Calculated properties

With DFT (r2SCAN), we obtain for tetragonal VRh2Zn [P4/mmm, no. 123] an EFG Vzz (Zn) of 0.41 ×10²¹ V/m², a η of the EFG at Zn of 0.00, an abs(CQ) for Zn of 1.20 MHz and a highest ν_NQR(Zn) of 0.359 MHz. With DFT (r2SCAN), we obtain for cubic Nd2Tc2O7 [Fd-3m, no. 227] an EFG Vzz (Tc) of 5.85 ×10²¹ V/m², a η of the EFG at Tc of 0.06, an abs(CQ) for Tc of 18.3 MHz and a highest ν_NQR(Tc) of 3.04 MHz. Calculations on triclinic C10H11ClN3O4P [P-1, no. 2] with r2SCAN+rVV10 yield an EFG Vzz (P) of -4.66 ×10²¹ V/m², a η of the EFG at P of 0.15, an EFG Vzz (Cl) of 34.4 ×10²¹ V/m², a η of the EFG at Cl of 0.12, an abs(CQ) for Cl of 68.0 MHz and a highest ν_NQR(Cl) of 34.1 MHz. With DFT (r2SCAN), we obtain for monoclinic Ba2Rh2In3 [C2/m, no. 12] an EFG Vzz (Ba) of -12.4 ×10²¹ V/m², a η of the EFG at Ba of 0.31, an abs(CQ) for Ba of 70.9 MHz, a highest ν_NQR(Ba) of 36.0 MHz, an EFG Vzz (Rh) of 8.67 ×10²¹ V/m² and a η of the EFG at Rh of 0.88.